Task: estimate the PBEsol result for ZrPdSn (P63/mmc).
Answer: formation energy -0.7 eV per atom

Q: What does BEEF-vdW give for triclinic MoWF₁₀ (P1̄)?
A: The formation energy is -2.5 eV per atom.

Task: estimate the r²SCAN result for rhombohedral InGa₅ScN₇ (R3m).
Answer: formation energy -0.7 eV per atom

Q: What does rVV10 give for Cu2VTe3S (Cm)?
A: The formation energy is -0.2 eV per atom.

Q: What does r²SCAN give for BaIn2TeSe3 (C2)?
A: The formation energy is -1.2 eV per atom.

Task: estimate the PET-MAD-S 1.6 (machine-learned potential) result for cubic NbRuAs (F4̄3m).
Answer: formation energy -0.6 eV per atom

Task: estimate the PBEsol result for YTaAl (P4/nmm).
Answer: formation energy -0.2 eV per atom

Q: What does PET-OMAD-S (machine-learned potential) give for trigonal Al₃B₃P₄As₂ (P3m1)?
A: The formation energy is -0.2 eV per atom.

Q: What does LDA give for monoclinic Li₂SiSe₃ (Cc) (remark: doubtful: it includes the strain energy of another functional's geometry)?
A: The formation energy is -0.9 eV per atom.

Task: estimate the r²SCAN result for TaNbMo2 (C2/m).
Answer: formation energy -0.1 eV per atom

Q: What does vdW-DF-C09 give for tetragonal Mg₄Ag₃In (P4/mmm)?
A: The formation energy is -0.2 eV per atom.

Task: estimate the rVV10 result for hexagonal PdCu₂Sn₂ (P6̄m2).
Answer: formation energy -0.1 eV per atom

Task: estimate the vdW-DF-cx result for cubic CdNbCu₄ (F4̄3m).
Answer: formation energy 0.1 eV per atom

Q: What does RPA@r²SCAN give for cubic ZrTiMoLi (F4̄3m)?
A: The formation energy is 0.1 eV per atom.

Q: What does rVV10 give for monoclinic AuPS₂ (Cm)?
A: The formation energy is -0.2 eV per atom.

Task: estimate the HSE06 result for monoclinic InGa₂BAs₃P (Cm).
Answer: formation energy -0.2 eV per atom

Task: estimate the r²SCAN+D3(BJ)-ATM result for trigonal Zn₆SSeTe₄ (P3m1).
Answer: formation energy -0.6 eV per atom

Task: estimate the PET-OMat-S (machine-learned potential) result for orthorhombic Nb₅W (Cmmm).
Answer: formation energy 0.0 eV per atom

Task: estimate the SCAN result for tetragonal Hf₂MoPd (P4/mmm).
Answer: formation energy -0.5 eV per atom

Task: estimate the rVV10 result for monoclinic ZrTiO₄Br₄ (C2).
Answer: formation energy -1.7 eV per atom

Task: estimate the PBEsol result for Sr2ZnO2I2 (C2/m).
Answer: formation energy -2.1 eV per atom

Q: What does LDA give for hexagonal Zr₃Ir₂AgAl₃ (P6̄2m) (remark: doubtful: it includes the strain energy of another functional's geometry)?
A: The formation energy is -0.7 eV per atom.

Task: estimate the LDA result for Cs2HfI6 (Fm-3m).
Answer: formation energy -1.8 eV per atom

Task: estimate the BEEF-vdW result for orthorhombic Zr₂V₂C₃Si (Imm2) (remark: doubtful: it includes the strain energy of another functional's geometry).
Answer: formation energy -0.2 eV per atom